First-principles data

Formula & Space group & Functional & Remark & Result \\
\hline
Bi$_{16}$Cu$_4$Li$_6$Mg$_5$Ni$_{14}$(0001) surface & R$\bar{3}$m & r2SCAN & on (0001), next to Bi, Cu and Ni & energy of H2's fragments side by side in r2SCAN 0.35 eV \\
P$_2$Zr & C2/m & r2SCAN & - & computed band gap 0.00 eV \\